rev-vdW-DF2//r2SCAN+rVV10 run on SiMe4 adsorbed on bare Cu2O(111), coverage 0.81 per nm², intact (remark: not checked against measurements) finished: adsorption energy (negative if bound) = -0.61 eV
r2SCAN run on amorphous multicomponent oxide with In, Ga and Zn cations in a mole ratio of 1:1:4, O atom (bonded to 2 In and 1 Zn; 3.92 Å from the defect) at interstitial H (charge +1; as a hydroxyl; nearest metals Zn at 2.3 Å, Zn at 2.4 Å, Zn at 2.5 Å, Zn at 2.6 Å and In at 2.7 Å) (remark: such values missed their lab check; a learned potential made the glass) finished: quadrupole coupling C_Q of ¹⁷O = 6.04 MHz, field-gradient asymmetry η = 0.52